Computed values

crystal & space group & system & functional & result \\
\hline
Re2SnS6 & P3m1 & - & rev-vdW-DF2 & V/N 19 Å^3/atom \\
intermetallic TaTiW$_{2}$ & Fm$\bar{3}$m & - & vdW-DF2 & bulk modulus B$_{0}$ 196 GPa \\
Al$_{4}$As$_{4}$GaSb & Imm2 & - & MACE-MPA-0 (machine-learned potential) & bulk modulus B$_{0}$ 72 GPa \\
Ba$_{3}$Y$_{4}$O$_{9}$ (barium yttrium oxide) & R3 & +1% equibiaxial strain in (10$\bar{1}$0) & PET-OMAD-S (machine-learned potential) & V/N 17 Å^3/atom \\